First-principles data

PBEsol-1/2 gives cubic Ba4TiP4 in P-43n, #218 a PBEsol-1/2 lowest direct band gap minus fundamental band gap of 0.00 eV.